Simulation summary

ThIrAl in P-62m, neutral Th vacancy, Th-rich by r2SCAN (remark: ends as Al on Th's site beside a vacancy of Al) → change in total magnetization 0.0 Bohr magnetons
Fe2GaAl in P4/mmm by r2SCAN → formation energy -0.2 eV/atom
Na2Cu4S3 in C2/m, H interstitial by DD-RSH-CAM → trap level Et − Ev (+1/-1) 0.51 eV, trap depth Ec − Et (+1/-1) 0.66 eV
ThPSe in P4/nmm, electrons by r2SCAN + spin-orbit coupling (remark: The undoped crystal's own electrons and holes change the coefficient by 10 μV/K or more up to 10²¹ per cm³ at 300 K, up to 10²¹ at 600 K and up to 10²¹ at 900 K, and the second set's often at heavier doping and lower temperature too. Those values, of which some even have their sign reversed, hang on the overlap, and on giving electrons and holes the same relaxation time. r2SCAN can close a real gap) → absolute Seebeck coefficient S(T = 300 K) at doping level N = 1e+18 cm⁻³ 0 uV/K, absolute Seebeck coefficient S(T = 300 K) at doping level N = 1e+19 cm⁻³ 0 uV/K, absolute Seebeck coefficient S(T = 300 K) at doping level N = 1e+20 cm⁻³ 0 uV/K, absolute Seebeck coefficient S(T = 300 K) at doping level N = 1e+21 cm⁻³ 0 uV/K
Li2Ba3TaO6 in P-3m1 by r2SCAN → Li-site Vzz 0.30 ×10²¹ V/m², EFG asymmetry parameter η at the Li site 0.00, absolute value of the nuclear quadrupole coupling constant of lithium 0.293 MHz, highest ν_NQR(Li) 0.147 MHz, Ta-site Vzz -6.12 ×10²¹ V/m², EFG asymmetry parameter η at the Ta site 0.00
amorphous Ga29Se71 by r2SCAN with HSE06's shift → theoretical optical band gap Eg from the Tauc plot 1.524 eV
BaSr2Fe2N4 in Immm by r2SCAN → asymptotic Curie temperature -1010 K
Ag2PtIn in P4/mmm by r2SCAN → Pt-site Vzz -9.58 ×10²¹ V/m², EFG asymmetry parameter η at the Pt site 0.00
NiPdAu2Bi6 in P21/c, 197Au Mössbauer spectrum by r2SCAN+rVV10 → gold quadrupole splitting Δ 0.71 mm/s, Au-site Vzz 6.52 ×10²¹ V/m², EFG asymmetry parameter η at the Au site 0.43
Ba4AuN in Cmcm, 197Au Mössbauer spectrum by r2SCAN → gold quadrupole splitting Δ 1.12 mm/s, Au-site Vzz 10.1 ×10²¹ V/m², EFG asymmetry parameter η at the Au site 0.53
Na2TiF6 in P321 by r2SCAN → Na RMS displacement per axis at 0 K 0.068 Å, Ti RMS displacement per axis at 0 K 0.047 Å, F RMS displacement per axis at 0 K 0.072 Å
Zr4Rh3Au in Imm2, 197Au Mössbauer spectrum by r2SCAN → gold quadrupole splitting Δ 2.69 mm/s, Au-site Vzz 25.4 ×10²¹ V/m², EFG asymmetry parameter η at the Au site 0.02
La2Ni4IrSn3 in P-4m2 by r2SCAN → EFG asymmetry parameter η at the La site 0.12, Ir-site Vzz 2.90 ×10²¹ V/m², EFG asymmetry parameter η at the Ir site 0.00
Rb4IrO4 in I4/m, 193Ir Mössbauer spectrum by r2SCAN → iridium quadrupole splitting Δ 8.19 mm/s, Ir-site Vzz 53.1 ×10²¹ V/m², EFG asymmetry parameter η at the Ir site 0.00
AgAuCl4 in C2/c by r2SCAN+rVV10 → Au-site Vzz -1.80 ×10²¹ V/m², EFG asymmetry parameter η at the Au site 0.67, absolute value of the nuclear quadrupole coupling constant of gold 23.8 MHz, highest ν_NQR(Au) 12.8 MHz
1L-phosphorene contacted by Pb (110) by r2SCAN+rVV10 → vacuum level shift on adding the 2D layer 0.599 eV